First-principles data

## TaCoGe in No. 186
DFT (PBEsol) results
remark: doubtful
intrinsic resistivity at 300 K: 36.5 μΩ-cm

## SrCuRuGe2 in No. 119
r2SCAN meta-GGA results
intrinsic resistivity at 300 K: 39.3 μΩ-cm

## IrIn2 in No. 225
r2SCAN meta-GGA results
intrinsic resistivity at 300 K: 7.8 μΩ-cm

## TiTa2Mo in Fm-3m, on the lattice of TiV2Mo
DFT (PBEsol) results
intrinsic resistivity at 300 K: 10.8 μΩ-cm